1. hexagonal WRh3 [P6_3/mmc], r2SCAN-optimized geometry: DFT-PBEsol mean Fermi velocity 4.11 ×10⁵ m/s
2. TaPt3 [Pmmn], r2SCAN structure, axes a < c < b: DFT-HSE06 mean Fermi velocity 5.67 ×10⁵ m/s
3. Zr5Sn3Si [P63/mcm], r2SCAN structure: DFT-r2SCAN mean Fermi velocity 3.84 ×10⁵ m/s
4. L12 VRh3, r2SCAN-optimized geometry: r²SCAN + SOC mean Fermi velocity 5.99 ×10⁵ m/s
5. hexagonal Zr5Pt3 [P6_3/mcm], r2SCAN-optimized geometry: r²SCAN + SOC mean Fermi velocity 2.02 ×10⁵ m/s
6. La3Pt3Bi4 [I-43d], r2SCAN structure: r²SCAN + SOC (remark: without dispersion, so weakly bound layers or chains may lie too far apart) mean Fermi velocity 1.37 ×10⁵ m/s
7. W3NiB3 [Cmcm], r2SCAN structure, axes a < b < c: LAK mean Fermi velocity 5.44 ×10⁵ m/s
8. LaRhSn [P-62m], r2SCAN structure: LAK mean Fermi velocity 3.17 ×10⁵ m/s
9. L12 PdCu3 [Pm-3m], r2SCAN-optimized geometry: DFT-PBEsol mean Fermi velocity 7.91 ×10⁵ m/s
10. Zr4NiP [P4/mcc], r2SCAN structure: r²SCAN + SOC mean Fermi velocity 2.77 ×10⁵ m/s
11. rhombohedral Li5Sn2 [R-3m], r2SCAN-optimized geometry: r²SCAN + SOC mean Fermi velocity 8.94 ×10⁵ m/s
12. LaAu [Pnma], r2SCAN structure, axes b < c < a: r²SCAN + SOC mean Fermi velocity 3.22 ×10⁵ m/s